First-principles data

1. Sb2S3 [C2/m, #12], two-dimensional (2D) nanosheet, 2-layer: PBE+D3(BJ) mean distance to the nearest neighbour 2.508 Å, height between the outermost atoms 15.62 Å, mean spacing of the layers 9.008 Å
2. Hf3ZrS5Se3 [Pm, #6], P dopant on a S site (site 3 of 5), 1 of 10 replaced: PBE+D3(BJ) substitution energy 2.5 eV
3. Pt3SSe5 [P3m1, #156], neutral antisite S on the Pt sublattice (site 1 of 3), supercell of 36 atoms: PBE+D3(BJ) mean outward shift of the defect site's first shell of neighbours 0.097 Å, largest shift of a host atom 0.144 Å
4. GeLuScTiO6 [R3, #146]: optB88-vdW mean electron effective mass 1.92 electron masses
5. LaAu [Cmcm], neutral B interstitial, under -0.5% of biaxial strain in the (001) plane, 24-atom cell: DFT-LDA density of states within about 0.4 eV of the Fermi level 0.832 states/eV per atom
6. BaTi2As2O [P4/mmm, #123], neutral antisite Ti on the As sublattice, 24-atom supercell, referenced to the pure elements: DFT (PBEsol) (remark: doubtful: it includes the strain energy of another functional's geometry) formation energy 4.6 eV
7. CuGa2SiN4 [P-6m2, #187]: DFT (PBEsol) lattice constant a 3.190 Å, lattice constant c 9.340 Å, density 5.791 g/cm³, mean distance to the nearest neighbour 1.890 Å, shortest distance between two atoms 1.842 Å
8. TiRh (11-20) surface [P-6m2, #187], 8.6 Å thick film: WC work function 3.9 eV
9. C2/c FeSiO3 clinopyroxene: DFT (PBE) lattice constant a 10.39 Å, lattice constant b 8.895 Å, lattice constant c 5.352 Å, density 3.819 g/cm³, mean distance to the nearest neighbour 1.714 Å, β of the conventional cell 111.9 ° [experimental value: FeSiO3 (orthoferrosilite, Pbca): density 3.99 g/cm³ (298 K)]
10. Pb3SeTe2 (110) surface [I4/mmm, #139], 12.7 Å thick film: AM05 (remark: doubtful: it includes the strain energy of another functional's geometry) surface energy 0.2 J/m²
11. Bi-I (11-20) surface, 9.1 Å thick film: DFT (PBEsol) mean distance to the nearest neighbour 3.027 Å, distance between the film's outermost nuclei 6.563 Å, shortest distance between two atoms 3.023 Å
12. zinc-blende ZnO (110) surface, 8.0 Å thick film: DFT (PBEsol) surface energy 1.0 J/m²
13. Ta2GaAg5 [P-4m2]: DFT-LDA (remark: doubtful: it includes the strain energy of another functional's geometry) formation energy 0.3 eV per atom
14. Ni2GeSi [P21], (100) surface, 18.2 Å film: RPBE work function 4.3 eV
15. Nb8As3P5 [Cm, #8]: r2SCAN meta-GGA density of states within about 0.4 eV of the Fermi level 0.239 states/eV per atom
16. CdTe, (110) film, about 14 Å thick: DFT (PBEsol) ionization potential 5.2 eV